Computed values

[transition-state theory on r²SCAN+rVV10 (no better than guessing on published processes)] bare ruthenium(0001) versus amorphous SiO₂, OH coverage 4.1 nm⁻², initial uptake of (ethylcyclopentadienyl)(pyrrolyl)ruthenium after the inhibitor acetylacetone (enol) (100 Pa; a full layer wherever it stays), P_prec = 10 Pa (remark: this method missed its lab check on sticking probabilities; first steps on ideal surfaces, not a film's selectivity; one patch of a glass that a learned potential made; the limits are for a further step that takes 1 s or no time; the slab has a lower form; this approach missed its lab check on selectivity; uptake on Ru(0001) is rough; uptake on SiO2 is rough): minimum log10 ratio of the uptake rate on Ru(0001) to that on SiO₂ at 150 °C = -18.5, minimum log10 ratio of the uptake rate on Ru(0001) to that on SiO₂ at 250 °C = -10.2, minimum log10 ratio of the uptake rate on Ru(0001) to that on SiO₂ at 350 °C = -9.3, upper bound on log10 of the uptake-rate ratio, Ru(0001) to SiO₂, at 150 °C = -9.3, upper bound on log10 of the uptake-rate ratio, Ru(0001) to SiO₂, at 250 °C = -8.4, upper bound on log10 of the uptake-rate ratio, Ru(0001) to SiO₂, at 350 °C = -7.8